Simulation summary

an Rh atom dissolved interstitially in amorphous Nb₂O₅ (charge 0, mean over cells' lowest sites) was studied in r2SCAN (remark: this method missed its lab check; a learned potential made the glass; an electronic state is unsure), where its distance from Rh to its nearest atom equals 2.08 Å.